Calculated properties

| Crystal | Case | Method | Remark | E_B(Zn 2p) − ⟨E_B(Zn 2p, defect-free film)⟩ [eV] |
|---|---|---|---|---|
| amorphous InGaZnO4 | Zn atom (with a share of the trapped electrons; neighbours O at 1.98, 2.01 and 2.04 Å; nearest metal Ga at 2.82 Å; 1.65 Å from the defect) at an O vacancy (charge 0; the missing O was bonded to 2 Ga and 1 Zn; nearest metals Ga at 1.6 Å, Zn at 1.6 Å, Ga at 1.7 Å, Zn at 3.1 Å and In at 3.3 Å) | r2SCAN ΔSCF | not checked against measurements; a learned potential made the glass | 0.15 |